ruthenium monosilicide (RuSi) (Pm$\bar{3}$m, cubic), in tension along [100], other stresses relaxed by r2SCAN meta-GGA (remark: past the first instability in r2SCAN) -> min. phonon freq. (8.8% tensile strain, small-supercell q-points, excl. Γ acoustic modes, imaginary if < 0) -1.00 THz, min. phonon freq. (10% tensile strain, small-supercell q-points, excl. Γ acoustic modes, imaginary if < 0) -2.49 THz
an O vacancy in amorphous In-Ga oxide (In:Ga = 1:2), 180-atom sample no. 1, Fermi level at the conduction band minimum, against ½O2 by HSE06 hybrid DFT (remark: a learned potential made the glass; not checked against measurements) -> formation energy E^f[X^q] of the lowest-energy site, q = 0 2.55 eV
silicon–hydrogen bond scission in SiHF$_2$-H on reaction with HF$_2$⁻ under aqueous conditions, 3 further explicit waters, etchant at 1 mol/L, associative path by DLPNO-CCSD(T)/CBS//B3LYP-D4 plus ωB97M-V/SMD solvation (remark: this method missed its lab check; the change with temperature is unreliable) -> common logarithm of the transition-state theory (TST) rate per bond per second in 1 molar etchant at 80 °C 5.1
amorphous TiO$_2$ with 4.1 OH/nm², TiCl4 adsorbed, 1.46 nm² cell, gas at 10 Pa by transition-state theory on rev-vdW-DF2//r²SCAN+rVV10 (remark: not checked against measurements; one patch of a glass that a learned potential made; the adsorbed molecule has a nearly broken bond) -> common logarithm of the fraction of sites occupied by the intact molecule at equilibrium at 250 °C, disregarding reactions -2.7
low-density amorphous structure of InGaZnO$_4$ at 4.75 grams per cubic centimetre, Ga atom (bonded to 4 O; 3.52 Å from the defect) at interstitial H (charge -1; as H on metal; nearest metals In at 1.9 Å, Zn at 1.9 Å, In at 2.3 Å, Ga at 3.1 Å and In at 3.3 Å) by HSE06 on r²SCAN geometries (remark: such values missed their lab check; a learned potential made the glass; usually not the lowest form at this charge; includes a lasting rearrangement of the glass) -> ⁷¹Ga quadrupolar coupling constant C_Q 8.9 MHz
bare Ru(0001) versus amorphous SiO2 with 4.1 OH per nm², initial uptake of bis(ethylbenzene)molybdenum with no inhibitor, precursor at 10 Pa by transition-state theory on optB88-vdW//r²SCAN+rVV10 (no better than guessing on published processes) (remark: r2SCAN+rVV10 missed its lab check on sticking probabilities; first steps on ideal surfaces, not a film's selectivity; one patch of a glass that a learned potential made; the limits are for a further step that takes 1 s or no time; the slab has a lower form; this approach missed its lab check on selectivity; uptake on Ru(0001) may be too high; uptake on SiO2 is rough) -> log10 uptake-rate ratio, Ru(0001) over SiO$_2$, at 150 °C (lower bound) 0.0, log10 uptake-rate ratio, Ru(0001) over SiO$_2$, at 250 °C (lower bound) 2.0, log10 uptake-rate ratio, Ru(0001) over SiO$_2$, at 350 °C (lower bound) 2.6, upper limit of log10 of the uptake rate on Ru(0001) over that on SiO$_2$ at 150 °C 3.2, upper limit of log10 of the uptake rate on Ru(0001) over that on SiO$_2$ at 250 °C 6.3, upper limit of log10 of the uptake rate on Ru(0001) over that on SiO$_2$ at 350 °C 8.4
reaction Ru(cymene)(tmm)* → Ru(cyclo[C(C(CH3)2)CHCHC(CH3)CHCH])(tmm)* + H* on Ru(0001) precovered with 5.0 H per nm², 1.59 nm² cell, cymene: p-cymene, tmm: trimethylenemethane by optB88-vdW//rev-vdW-DF2 (remark: the same calculation in rev-vdW-DF2 missed its lab check on clean surfaces' barriers; the search may have missed a lower arrangement of the layer; any barrier to entering the layer is left out) -> apparent activation energy relative to the gas-phase reactant -1.32 eV
EI fragmentation Mo(NH$_2$)$_2$ + e⁻ → [NH$_2$]⁺ + Mo(NH$_2$) + 2e⁻ (gas phase) by CCSD(T)//ωB97X-D3(BJ) (remark: not checked against measurements; a structure keeps a stray imaginary mode) -> thermochemical onset at 0 K 14.82 eV
alpha-quartz silicon dioxide (P3$_2$21, trigonal), Au substitutional on Si, net spin 1 μB at charge -2 and 0 μB at charge -3, in a metastable form at charge -2 by HSE06 hybrid DFT (remark: an unsure charge correction; such values missed their lab check) -> Franck–Condon shift d$_{FC}$ in charge state -2, from the geometry of charge state -3 1.34 eV, Franck–Condon shift d$_{FC}$ in charge state -3, from the geometry of charge state -2 1.53 eV
sapphire (aluminum oxide), interstitial H atom, net spin 0 μB at charge +1 and 1 μB at charge 0 by r2SCAN meta-GGA (remark: one charge is never the lowest (negative U); such energies were too low in their lab check) -> Franck-Condon photoionization energy for electron release from charge 0 5.95 eV, E$_{em}$ for hole capture at q = 0 (vertical, if radiative) 1.20 eV
β-silicon nitride (P6$_3$/m, hexagonal), As substitutional on Si, charge 0, spin 1/2, about Cs symmetry, nucleus: N with 2 Si at 1.75 Å and 1 As at 1.85 Å, 1.85 Å from the atom with the most spin by r²SCAN on HSE06 geometries (remark: this charge is never the stable one) -> C$_Q$(¹⁴N) -3.28 MHz, atomic spin population (Voronoi partitioning) 0.026 electrons
wurtzite aluminum nitride (P6$_3$mc, hexagonal), Si substitutional on N, in its lowest form at each charge by HSE06 hybrid DFT (remark: not checked against measurements) -> (1+/0) thermodynamic transition level above the valence band edge 2.28 eV, rate of change with pressure of E$_T$ − E$_V$ for the (+1/0) level 10 meV/GPa, shift per unit pressure of the (+1/0) trap depth measured from the conduction band edge, E$_C$ − E$_T$ 34 meV/GPa [experiment: AlN (P63mc): defect level below the conduction band = 0.32 eV (for Si, donor, activation energy, Hall effect)]
SiHN(C(CH$_3$)(NCH$_3$))(CH$_3$) surface species on nickel (111) by rev-vdW-DF2 -> shortest N–Ni bond length between adsorbate and surface 1.95 Å, shortest Si–Ni bond length between adsorbate and surface 2.16 Å, d$_{max}$(C-N) within the adsorbate 1.48 Å, C-C bond length of the adsorbed species 1.50 Å, d(N–Si) in the adsorbate 1.92 Å, d(Si–H) in the adsorbate 1.51 Å
electron-induced heterolytic cleavage SiOF → SiF⁺ + O⁻ in the gas phase by ωB97M-V//ωB97X-D3(BJ) (remark: not checked against measurements) -> thermochemical onset at 0 K 11.29 eV
m-HfO$_2$ (110) slab in vacuum (P21/c, 8 cation layers), 2×1 cell, bare by r²SCAN+rVV10 (remark: not checked against measurements) -> effective coordination number in cation layer 1 from the surface, averaged over both faces 5.3, effective coordination number in cation layer 2 from the surface, averaged over both faces 6.5, effective coordination number in cation layer 3 from the surface, averaged over both faces 6.7, effective coordination number in cation layer 4 from the surface, averaged over both faces 6.7
bare Cu(111), reaction HfCp(NMe2)3 → C11H22HfN3* + H* (by C-H scission; HfCp(NMe2)3 = (cyclopentadienyl)tris(dimethylamido)hafnium) at a full inhibitor layer of diethyl sulfide (bound by Et2S → C4H9S* + ½ H2; 2.7 per nm²), less one molecule per cell,, 1.48 nm² cell, gas at 10 Pa by transition-state theory on optB88-vdW//r²SCAN+rVV10 (remark: not checked against measurements; an unconfirmed saddle; assumes that the H is carried off; with estimated vibrations) -> base-10 logarithm of the per-site net rate in s⁻¹ at 150 °C, assuming no competing reactions 1.2, base-10 logarithm of the per-site net rate in s⁻¹ at 250 °C, assuming no competing reactions 0.4, base-10 logarithm of the per-site net rate in s⁻¹ at 350 °C, assuming no competing reactions -0.1
a-In-Zn-O (cation ratio In:Zn = 1:3), O atom (neighbours Zn at 1.96 Å (which has 3 O), In at 2.12 Å (5 O), Zn at 2.20 Å (4 O), In at 2.24 Å (6 O); 2.62 Å from the defect) at an O vacancy (charge +1; the missing O was bonded to 4 Zn; nearest metals Zn at 1.7 Å, Zn at 2.0 Å, Zn at 2.4 Å, Zn at 2.5 Å and Zn at 3.4 Å) by LAK on r²SCAN geometries (remark: not checked against measurements; a learned potential made the glass; this form is never the stable one in HSE06) -> contact hyperfine parameter for O-17 -54.0 MHz, principal ¹⁷O hyperfine coupling constant of smallest magnitude -47.5 MHz, ¹⁷O hyperfine coupling A$_{yy}$ (intermediate-magnitude principal value) -47.7 MHz, ¹⁷O hyperfine coupling A$_{zz}$ (largest-magnitude principal value) -66.9 MHz
bare C54-TiSi2(001), surface Ti atom (bonded to 8 Si, and to Cl and Mo of the adsorbate; level with the adsorbate-free surface's top heavy atom) beside intact adsorbed MoO2Cl2, coverage 0.64 per nm² by r²SCAN+rVV10 (remark: the thin slab distorts; the surface is metastable, as it has a lower form; partly dissociated, with a bond stretched by over 18%; at best metastable, as a reacted form is lower) -> shortest Ti–Si bond 2.57 Å, length of the longest titanium–silicon bond 2.86 Å, surface–adsorbate Ti–Cl bond length 2.42 Å, surface–adsorbate Ti–Mo bond length 3.05 Å
a-In-Ga-O (cation ratio In:Ga = 2:1), In atom (neighbours O at 2.09, 2.10, 2.12, 2.18 and 2.36 Å; nearest metal Ga at 2.89 Å; 5.04 Å from the defect) at an O vacancy (charge +1; the missing O was bonded to 2 In and 1 Ga; nearest metals Ga at 1.9 Å, In at 2.0 Å, In at 2.7 Å, In at 3.3 Å and In at 3.5 Å) by r2SCAN meta-GGA (remark: a learned potential made the glass; it may ionize in a larger cell; this form is never the stable one in HSE06) -> l = 0 component of the spin population in the atom's PAW augmentation sphere 0.006 electrons, p spin population ρ$_p$ inside the atom's PAW sphere 0.002 electrons, n$_d$↑ − n$_d$↓ in the atom's PAW sphere 0.001 electrons
isolated F⁰–Br⁰ atom pair, lowest electronic state found, positive if the Br end is positive by scalar-relativistic r²SCAN -> dipole moment μ at an interatomic distance of 1 Å -2.99 D, dipole moment μ at an interatomic distance of 1.1 Å -2.32 D, dipole moment μ at an interatomic distance of 1.2 Å -1.62 D, dipole moment μ at an interatomic distance of 1.3 Å -0.96 D, dipole moment μ at an interatomic distance of 1.4 Å -0.35 D, dipole moment μ at an interatomic distance of 1.5 Å 0.19 D
bare Mo(110), reaction benzotriazole → C6H5N3* (with its ring open), 1.12 nm² cell by optB88-vdW//r²SCAN+rVV10 (remark: not checked against measurements) -> reaction energy from the separated reactants to the adsorbed products -4.33 eV
(2×1) reconstruction of clean Si(001), band of the wag of PH2 bonded to Si (one mode per cell) at the reacting site after the step PH3(g) → PH2* + H* (at the two atoms of one dimer (bare Si and bare Si)), 2.4 nm² cell by rev-vdW-DF2 (remark: not checked against measurements; the product may have lower forms) -> absolute IR intensity A per cell (E-field perpendicular to the surface) 1.5 km/mol
second transition state in the aqueous cleavage of the Si-N bond of Si(NH2)2F-NHSiH3 (a cluster model of silicon nitride) by acid hydrolysis with H3O⁺, no further explicit waters, etchant at 1 mol/L, associative path; at this point: H transfer by B3LYP-D4/C-PCM -> length of the Si–N bond to the leaving group 1.899 Å, modulus of the imaginary frequency ω$_i$ 1605 cm-1
an adlayer of atomic O on Rh(111), 1.01 nm² cell by r²SCAN+rVV10//rev-vdW-DF2 (remark: the slab's lower magnetic state isn't used) -> average formation energy per adsorbed species at 1.0 per square nanometre, relative to O$_2$ in the gas phase -2.32 eV, average formation energy per adsorbed species at 4.0 per square nanometre, relative to O$_2$ in the gas phase -2.25 eV, average formation energy per adsorbed species at 6.0 per square nanometre, relative to O$_2$ in the gas phase -2.14 eV, average formation energy per adsorbed species at 7.9 per square nanometre, relative to O$_2$ in the gas phase -2.08 eV, average formation energy per adsorbed species at 9.9 per square nanometre, relative to O$_2$ in the gas phase -1.92 eV, average formation energy per adsorbed species at 11.9 per square nanometre, relative to O$_2$ in the gas phase -1.77 eV
4H-SiC (P63mc), interstitial Cr by DD-RSH-CAM (remark: a lower state may be missing; this method missed its lab check on levels) -> E$_{ZPL}$ (electron capture, initial charge +2) 1.84 eV, relaxation energy E$_{rel}$ (electron capture, initial charge +2) 0.37 eV, average phonon energy ⟨ħω⟩ for electron trapping at a defect of charge +2 96 meV, lower limit on the Huang–Rhys factor for electron capture by a center of charge +2 3.9, classical barrier for nonradiative electron capture in the +2 charge state 1.45 eV, emission maximum assuming radiative electron capture by a center of charge +2 1.47 eV
clean GaN(000-1)-2×2 with Ga adatoms, reaction HCl(g) → Cl* + H* (dissociative adsorption; Cl goes to the Ga adatom and H to the N rest atom) at an adatom and the nearest rest atom (bare Ga and bare N), 1.05 nm² cell by r²SCAN+rVV10 (remark: this method missed its lab check on barriers; no saddle was found) -> energy barrier measured from the start of the path 0.00 eV
wurtzite ZnO (P63mc), Mn on Zn's site, net spin 3 μB at charge +2 and 4 μB at charge +1 by HISS + one-dimensional multiphonon theory with HSE06 coupling (remark: such values missed their lab check badly, and real capture can be far faster) -> direct multiphonon hole capture cross-section at 300 K, charge state +1 1.4e-20 cm²
the reaction SiH2CH2CHCH2* → SiHCH2CHCH2* + H* on Ni/Si-terminated NiSi(111) by rev-vdW-DF2 (remark: not checked against measurements; the surface itself rearranges) -> reaction energy with each species adsorbed separately -0.59 eV
In-Ga-Zn oxide (amorphous, 1:2:1 metal atomic ratio), O atom (bonded to 1 In, 2 Ga and 1 Zn; 3.15 Å from the defect) at an O vacancy holding two H (charge +2; as one H on metal and a hydroxyl; the missing O was bonded to 1 Ga and 3 Zn; nearest metals Zn at 1.8 Å, Zn at 1.9 Å, Zn at 2.1 Å, Ga at 2.4 Å and In at 3.4 Å) by r2SCAN meta-GGA (remark: such values missed their lab check; a learned potential made the glass) -> ¹⁷O QCC (C_Q) 1.43 MHz, EFG asymmetry parameter η 0.12
Pd adatom on freestanding monolayer 1T-PtSe$_2$ by HSE06 hybrid DFT (remark: such values missed their lab check) -> (1+/0) thermodynamic transition level above the valence band edge 0.29 eV, (1+/0) thermodynamic transition level below the conduction band edge 1.69 eV, ε(+1/0) − E$_{vac}$ -5.85 eV, (0/1-) thermodynamic transition level above the valence band edge 2.02 eV, (0/1-) thermodynamic transition level below the conduction band edge -0.04 eV, ε(0/-1) − E$_{vac}$ -4.12 eV
gas-phase dissociative electron attachment e⁻ + SeMe(CF3) → SeMe⁻ + CF3 by CCSD(T)//ωB97X-D3(BJ) (remark: not checked against measurements) -> thermochemical onset at 0 K 1.05 eV
monoclinic (P21/c) ZrO2 with Y on 6.25% of the cation sites, Ti on 3.12% of the cation sites and compensating vacancies on 1.56% of the O sites, stress-free, one quasi-random Zr29Y2TiO63 cell by DFT-LDA (remark: not checked against measurements) -> shortest pseudocubic lattice parameter 5.111 Å, intermediate pseudocubic lattice parameter 5.179 Å, longest cell edge in the pseudocubic setting 5.247 Å